Simulation summary

| crystal | case | method | zero-point energy correction to the reaction energy, from separated reactants to product [eV] |
|---|---|---|---|
| Si(110), with one H on each top Si atom | etch step (*Si)(*SiH)2Si(OH) + OH(g) → Si-O-Si, with the radical bridging the two atoms whose bond has parted (OH• breaking the Si-Si chain bond), 1.25 nm² cell | r2SCAN+rVV10 | 0.15 |